DFT results

Task: estimate the PBEsol result for Ba₄AsBrCl₄ (Cm).
Answer: bulk modulus B 24 GPa